First-principles data

compound & symmetry & system & theory & remark & result \\
\hline
Pt3SSe2Te3 & #8 & neutral Se monovacancy (VSe) (site 2 of 2), 27-atom supercell, referenced to the pure elements & optB86b-vdW & doubtful: it includes the strain energy of another functional's geometry & formation energy 1.77 eV \\
BaAl2Si2 & I4/mmm & (101) surface, 8.0 Å film & hybrid DFT (HSE06) & - & density of states within about 0.2 eV of the Fermi level 0.217 states/eV per atom \\
Hf2Sn2S5Te3 & Cm & neutral Sn interstitial, 36-atom cell, from the pure elements & DFT (PBEsol) & - & formation energy -0.30 eV \\
ZrTiSe4 & P2/m & Hf substituting for Zr, 1 in 4 & r2SCAN+D3(BJ) & - & density of states within about 0.4 eV of the Fermi level 0.180 states/eV per atom \\
infinite-layer SrCuO2 & P4/mmm & Sb substituting for Cu, 12.5% Sb & hybrid DFT (HSE06) & - & density of states within about 0.4 eV of the Fermi level 0.134 states/eV per atom \\
NbCoSi & Pnma & - & PET-OMat-S (machine-learned potential) & - & volume 13.5 Å³/atom \\
Sr-Ca-Zn compound SrCa2Zn3 & #123 & (110) facet, film 10.4 angstroms in thickness & hybrid DFT (HSE06) & doubtful: it includes the strain energy of another functional's geometry & surface energy 0.62 J/m2 \\
SrSiAs2O8 (100) surface & #12 & film 7.9 angstroms in thickness & DFT (r2SCAN) & - & theoretical band gap 0.00 eV \\
Ba3RuCu2O9 & P-3m1 & - & r2SCAN+rVV10 & - & density of states within about 0.4 eV of the Fermi level 0.404 states/eV per atom; spin polarisation near the Fermi level 57.62 %; largest spin moment on one atom 0.938 μB \\
Ir-Co compound Ir5Co & #189 & - & MACE-MPA-0 (machine-learned potential) & not the ground state & shear modulus (Hill average) 157.3 GPa; Young's modulus (Hill average) 409.5 GPa; elastic constant C11 630.6 GPa; elastic constant C12 251.3 GPa; elastic constant C13 216.5 GPa; elastic constant C33 496.9 GPa \\
ordered SrPd2In1.5Ga0.5 & #115 & Y substitutional on Sr (YSr), 1 out of 8 & DFT (r2SCAN) & - & substitution energy 0.20 eV \\
Sr4SbTe3 & #221 & Pb substitutional on Sb (PbSb), 1 out of 4 & r2SCAN+rVV10 & - & substitution energy 1.13 eV \\
ordered In0.2Ga0.8As & #8 & - & BEEF-vdW & doubtful: it includes the strain energy of another functional's geometry & formation energy -0.30 eV/atom \\
dimolybdenum carbide (Mo2C) & #166 & (11-20) facet, film 7.4 angstroms in thickness & DFT-LDA & doubtful: it includes the strain energy of another functional's geometry & surface energy 3.78 J/m2 \\
IrBiSe & P213 & - & hybrid DFT (HSE06) & - & theoretical smallest direct gap 1.644 eV \\
potassium palladium oxide K2PdO2 & #36 & Ba substitutional on K (BaK) (18-fold site), 1 out of 12 & PBEsol+DMFT & - & largest lasting moment of a d shell in the paramagnet 0.394 μB; largest instantaneous moment of a d shell 0.907 μB \\
D022 tantalum trialuminide & - & Ti substitutional on Al (TiAl) (site 1 of 2), 3.7% Ti-doped & DFT (PBEsol) & - & density of states within about 0.4 eV of the Fermi level 0.259 states/eV per atom \\
Ta-Pd compound TaPd & #123 & (110) facet, film 7.9 angstroms in thickness & DFT-LDA & - & density of states within about 0.2 eV of the Fermi level 1.201 states/eV per atom \\
ScSiSe3 & - & sheet & DFT-LDA & - & electron affinity 5.18 eV \\
barium nickel ruthenium germanide BaNiRuGe2 & #119 & (100) facet, film 8.1 angstroms in thickness & r2SCAN+rVV10 & - & density of states within about 0.2 eV of the Fermi level 0.495 states/eV per atom \\
Ir-Ni-Ga compound Ir2Ni5Ga & #69 & (110) facet, film 4.2 angstroms in thickness & hybrid DFT (HSE06) & doubtful & work function 4.59 eV \\
Mg-Au-Zn compound MgAu6Zn5 & #71 & (001) facet, film 6.6 angstroms in thickness & BEEF-vdW & - & work function 4.80 eV \\
γ-gallium selenide & - & Pb substitutional on Ga (PbGa) (site 2 of 2), 1 out of 14 & DFT-LDA & doubtful: it includes the strain energy of another functional's geometry & substitution energy 1.73 eV \\
magnesium platinum palladium antimonide MgPt4PdSb & #123 & - & AM05 & - & density of states within about 0.4 eV of the Fermi level 0.433 states/eV per atom \\
selenium disulfide (SeS2) & #1 & Te substitutional on Se (TeSe) (site 1 of 2), 1 out of 12 & rVV10 & - & lattice constant a 4.424 Å; lattice constant b 6.311 Å; lattice constant c 6.262 Å; mean distance from the doped site to its 2 nearest neighbours 2.546 Å; change in volume per atom -0.182 % \\
calcium cadmium oxide Ca2CdO3 & - & thin (001)-oriented layer, film thickness ~10 Å, {110}-oriented with respect to the parent cubic axes, Sr in place of the outermost Ca & rMGGAC & - & electron affinity 0.93 eV \\
strontium magnesium bismuth iodide SrMgBiI & #166 & - & r2SCAN+D3(BJ) & - & hole mass (harmonic mean over directions) 0.354 m_e \\
triclinic copper tungstate (110) surface & #2 & film 6.9 angstroms in thickness & DFT (r2SCAN) & not the ground state & ionization energy 6.47 eV \\
Sr-Pt-Au compound SrPtAu11 & #2 & Cu substitutional on Au (CuAu) (next to 11 Au, 1 Pt and 1 Sr), 1 out of 22 & DFT (r2SCAN) & doubtful: the result may have an error that comes from the set-up or the analysis & mean distance from the doped site to its 13 nearest neighbours 3.095 Å \\
PbTe3 & P4/mmm & - & PET-MAD-S 1.6 (machine-learned potential) & - & volume 33.9 Å³/atom \\
Mg-Pt-Ni compound MgPt4Ni4 & #139 & - & DFT (PBEsol) & - & net magnetic moment 0.22 μB/atom \\
magnesium cadmium oxide Mg2CdO3 & #15 & - & DFT (PBEsol) & - & shear modulus (Hill average) 84.09 GPa; Young's modulus (Hill average) 212.9 GPa; Poisson's ratio (Hill average) 0.266; longitudinal speed of sound in a polycrystal 6.984 km/s; transverse speed of sound in a polycrystal 3.945 km/s; elastic Debye temperature 592.7 K \\